Formula	Space group	Case	Method	Electron effective mass [m0]
C4Cl3CoO4Si	R3	+1.5% uniaxial strain along [11-20]	rVV10	3.58
Cs2SeS2	Cmc21, no. 36	-2% uniaxial strain along [001]	r2SCAN	0.61
BaFeTeO6	P312, no. 149	-	HSE06	1.47
C9Cl5N	P-1, no. 2	-	r²SCAN+D3(BJ)	1.43